* WC(10-10) slab (#186), thickness t = 10.8 Å: PBE work function 4.35 eV; vs measured: WC (P-6m2): work function 3.6 eV (Richardson constant 2.7 A/cm2K2)
* ZnAuHf4(100) slab (#12), thickness t = 22.7 Å: BLYP work function 3.05 eV